DFT results

Formula; Space group; System; Functional; Result
Nb-Fe-Pd compound NbFePd₄; #65; -; r2SCAN meta-GGA; "DOS near EF (about ±0.4 eV) 0.601 states/eV per atom; maximum local spin moment 2.895 Bohr magnetons"
AgIn8Bi2; C2/m; -; vdW-DF-cx; DOS near EF (about ±0.4 eV) 0.436 states/eV per atom
HfTiZr₂O₂ (hafnium titanium zirconium oxide); #1; at 6 GPa; WC; DOS near EF (about ±0.4 eV) 0.381 states/eV per atom
NbWC₂ (niobium tungsten carbide); #25; +1% uniaxial strain along [100]; BEEF-vdW; DOS near EF (about ±0.4 eV) 0.535 states/eV per atom